First-principles data

With r²SCAN, we obtain for tetragonal titanium monoaluminide (P4/mmm) (CuAu-type (L1_0), uniaxial-stress compression along [001]) (remark: past the first instability in r2SCAN) a lowest phonon frequency at 12% compressive strain (small-supercell wavevectors, translational modes excluded, negative if imaginary) of -2.01 THz. With r2SCAN+rVV10, we obtain for the reaction Si-O + NH3 → Si-NH2 + H-O of one molecule with one Si-O bond in amorphous Zn2SiO4 (at one 1.63 Å bond picked as typical, with the attacked Si bonded to 4 O, and the leaving O to 1 Si and 2 Zn at angles of 124° and 129° to the bond, at the transition state) (remark: a learned potential made the glass; other bonds change too; the attacked bond doesn't fully break) a net Bader charge of the silicon atom under attack of 3.19 e, a Bader charge of the leaving oxygen of -1.44 e, a Bader effective charge of the N atom originating from the molecule of -1.44 e and a Bader charge of the transferred hydrogen of 0.65 e.